DFT results

Within PBE+U, Li4TiCrO6 (No. 5) is found to have a calculated band gap on the k-point mesh, which may exceed the true gap (0 if below 0.1 eV) of 1.22 eV.
Within DFT-r2SCAN, Li2FeV3O10 (No. 6) is found to have a calculated band gap on the k-point mesh, which may exceed the true gap (0 if below 0.1 eV) of 0.44 eV.
Within PBE+U, NaCr2NbO6 (No. 146) is found to have a calculated band gap on the k-point mesh, which may exceed the true gap (0 if below 0.1 eV) of 2.28 eV.
Na3V2NiO6 (No. 2) was studied in PBE+U, where its calculated band gap on the k-point mesh, which may exceed the true gap (0 if below 0.1 eV) equals 0.42 eV.
MnRu2O4 (No. 141) was studied in PBE+U, where its calculated band gap on the k-point mesh, which may exceed the true gap (0 if below 0.1 eV) equals 0.00 eV.
LiCo2C2O7 (Cc) was studied in PBE+U, where its calculated band gap on the k-point mesh, which may exceed the true gap (0 if below 0.1 eV) equals 1.45 eV.
Within DFT-r2SCAN, Sr4FeMoO8 (Cmmm) is found to have a calculated band gap on the k-point mesh, which may exceed the true gap (0 if below 0.1 eV) of 0.00 eV.
Within PBE+U, Na2CuNiF6 (No. 99) is found to have a calculated band gap on the k-point mesh, which may exceed the true gap (0 if below 0.1 eV) of 0.00 eV.
Ho3Fe4Ge4 (No. 71) was studied in DFT-PBE (remark: 4f levels left out), where its calculated band gap on the k-point mesh, which may exceed the true gap (0 if below 0.1 eV) equals 0.00 eV.
Within PBE+U, Eu3Ni6Au2 (Im-3m) is found to have a calculated band gap on the k-point mesh, which may exceed the true gap (0 if below 0.1 eV) of 0.00 eV.
LuMn3Fe4O12 (Immm) was studied in PBE+U, where its calculated band gap on the k-point mesh, which may exceed the true gap (0 if below 0.1 eV) equals 1.24 eV.
Within DFT-PBE, LuCoB4 (No. 55) is found to have a calculated band gap on the k-point mesh, which may exceed the true gap (0 if below 0.1 eV) of 0.00 eV.
Within PBE+U, Na3Li3CoO4 (No. 186) is found to have a calculated band gap on the k-point mesh, which may exceed the true gap (0 if below 0.1 eV) of 2.17 eV.
Within DFT-r2SCAN, Mn3Sn3SiO8 (No. 36) is found to have a calculated band gap on the k-point mesh, which may exceed the true gap (0 if below 0.1 eV) of 0.85 eV.
Eu2Co15Ga2 (R-3m) was studied in PBE+U, where its calculated band gap on the k-point mesh, which may exceed the true gap (0 if below 0.1 eV) equals 0.00 eV.
Within DFT-r2SCAN, Li3NiIrO5 (No. 2) is found to have a calculated band gap on the k-point mesh, which may exceed the true gap (0 if below 0.1 eV) of 0.48 eV.
ZrTa2Co3B5 (No. 194) was studied in DFT-PBE, where its calculated band gap on the k-point mesh, which may exceed the true gap (0 if below 0.1 eV) equals 0.00 eV.
LiCo2Al3O8 (R3m) was studied in DFT-r2SCAN, where its calculated band gap on the k-point mesh, which may exceed the true gap (0 if below 0.1 eV) equals 0.00 eV.
Gd6Pd13Zn4 (No. 229) was studied in PBE+U, where its calculated band gap on the k-point mesh, which may exceed the true gap (0 if below 0.1 eV) equals 0.00 eV.
Within PBE+U, LiEu2Ge2 (No. 127) is found to have a calculated band gap on the k-point mesh, which may exceed the true gap (0 if below 0.1 eV) of 0.00 eV.
ErHo7FeCd3 (No. 186) was studied in DFT-PBE (remark: 4f levels left out), where its calculated band gap on the k-point mesh, which may exceed the true gap (0 if below 0.1 eV) equals 0.00 eV.
Within DFT-PBE, Ta2Co21B6 (No. 225) is found to have a calculated band gap on the k-point mesh, which may exceed the true gap (0 if below 0.1 eV) of 0.00 eV.
Ag2NiV3O10 (Pm) was studied in PBE+U, where its calculated band gap on the k-point mesh, which may exceed the true gap (0 if below 0.1 eV) equals 0.00 eV.
Ni2V3SbO8 (No. 5) was studied in DFT-r2SCAN, where its calculated band gap on the k-point mesh, which may exceed the true gap (0 if below 0.1 eV) equals 0.37 eV.
Co21Pd6Au (No. 123) was studied in DFT-PBE, where its calculated band gap on the k-point mesh, which may exceed the true gap (0 if below 0.1 eV) equals 0.00 eV.
Within DFT-r2SCAN, KCr11O17 (No. 160) is found to have a calculated band gap on the k-point mesh, which may exceed the true gap (0 if below 0.1 eV) of 0.00 eV.
Within DFT-PBE, ScFe2Ge2 (Pbcm) is found to have a calculated band gap on the k-point mesh, which may exceed the true gap (0 if below 0.1 eV) of 0.21 eV.
Within DFT-PBE, Tb2Ni7Si3 (No. 191) (remark: 4f levels left out) is found to have a calculated band gap on the k-point mesh, which may exceed the true gap (0 if below 0.1 eV) of 0.00 eV.
Dy5Eu5Ge6 (No. 38) was studied in PBE+U (remark: 4f levels left out), where its calculated band gap on the k-point mesh, which may exceed the true gap (0 if below 0.1 eV) equals 0.00 eV.
Within PBE+U, KMnP3O9 (P-6c2) is found to have a calculated band gap on the k-point mesh, which may exceed the true gap (0 if below 0.1 eV) of 4.34 eV.
CsNa3V2F12 (No. 115) was studied in PBE+U, where its calculated band gap on the k-point mesh, which may exceed the true gap (0 if below 0.1 eV) equals 2.12 eV.
Within DFT-PBE, Nb4FeSi (No. 124) is found to have a calculated band gap on the k-point mesh, which may exceed the true gap (0 if below 0.1 eV) of 0.00 eV.